Computed values

## aluminum hafnium zirconium silicon oxide glass (Al0.75Hf0.1Zr0.1Si0.05O1.625)
r²SCAN+rVV10 results
remark: a learned potential made the glass
density: 4.142 g/cm^3
elastic modulus: 149 GPa
⟨CN_cation⟩: 4.85
mean bond distance: 1.880 Å
formation energy per atom: -3.31 eV per atom

## Fe-Hf-Ni glass (18 at.% Hf and 17 at.% Ni, balance Fe)
r2SCAN meta-GGA results
remark: a learned potential made the glass
density: 9.731 g/cm^3
mean coordination number (MCN): 12.4
mean bond distance: 2.664 Å
formation energy per atom: -0.0156 eV per atom

## tin silicon zinc gallium oxide glass (Sn0.51Si0.26Zn0.12Ga0.11O1.825)
r²SCAN+rVV10 results
remark: a learned potential made the glass
density: 5.195 g/cm^3
elastic modulus: 110 GPa
⟨CN_cation⟩: 5.04
mean bond distance: 1.949 Å
formation energy per atom: -2.05 eV per atom

## Se-As-Ga glass (31 at.% As and 29 at.% Ga, balance Se)
r²SCAN+rVV10 results
remark: a learned potential made the glass
density: 4.778 g/cm^3
elastic modulus: 35.5 GPa
mean coordination number (MCN): 3.18
mean bond distance: 2.463 Å
formation energy per atom: -0.345 eV per atom

## amorphous Al34Ba30La28Si8 oxide
r²SCAN+rVV10 results
remark: a learned potential made the glass
density: 4.867 g/cm^3
elastic modulus: 64.5 GPa
⟨CN_cation⟩: 5.65
mean bond distance: 2.378 Å
formation energy per atom: -3.36 eV per atom

## amorphous Fe45Co21B19Mo15
r2SCAN meta-GGA results
remark: a learned potential made the glass
density: 8.093 g/cm^3
mean coordination number (MCN): 12.2
mean bond distance: 2.508 Å
formation energy per atom: 0.0838 eV per atom

## amorphous Ge18Ga13Te55.2Se13.8
a learned potential results
density: 5.140 g/cm^3
total atom concentration: 29.91 atoms/nm³
average CN: 2.783

## silicon barium oxide glass (Si0.61Ba0.39O1.61)
r²SCAN+rVV10 results
remark: a learned potential made the glass
density: 3.832 g/cm^3
elastic modulus: 49.8 GPa
⟨CN_cation⟩: 5.32
mean bond distance: 2.265 Å
formation energy per atom: -3.15 eV per atom

## zirconium tantalum hafnium oxide glass (Zr0.54Ta0.27Hf0.19O2.135)
r²SCAN+rVV10 results
remark: a learned potential made the glass
density: 7.055 g/cm^3
elastic modulus: 133 GPa
⟨CN_cation⟩: 6.44
mean bond distance: 2.096 Å
formation energy per atom: -3.50 eV per atom

## Te-Ga-Ge glass (7 at.% Ga and 5 at.% Ge, balance Te)
r²SCAN+rVV10 results
remark: a learned potential made the glass
density: 5.614 g/cm^3
elastic modulus: 19.7 GPa
mean coordination number (MCN): 2.47
mean bond distance: 2.773 Å
formation energy per atom: 0.0384 eV per atom

## tantalum lanthanum aluminum oxide glass (Ta0.72La0.16Al0.12O2.22)
r²SCAN+rVV10 results
remark: a learned potential made the glass
density: 7.222 g/cm^3
elastic modulus: 93.7 GPa
⟨CN_cation⟩: 5.96
mean bond distance: 2.074 Å
formation energy per atom: -3.18 eV per atom

## Al30.8Hf6.8Sr2.4O55.8N4.2 glass
r²SCAN+rVV10 results
remark: a learned potential made the glass
density: 4.578 g/cm^3
elastic modulus: 146 GPa
⟨CN_cation⟩: 4.87
mean bond distance: 1.944 Å
formation energy per atom: -3.18 eV per atom